Calculated properties

At the r²SCAN+rVV10 level, one In atom on free-standing pristine monolayer 1H-MoS2, at 2% biaxial tension (at the transition state for passing through) shows a sheet deformation energy of 6.89 eV.
At the r²SCAN+rVV10 level, Mg single atom + 2 V_Se (adjacent, both top layer) in free-standing 1H-WSe2 monolayer (transition state for permeation through the layer) shows a sheet deformation energy of 4.90 eV.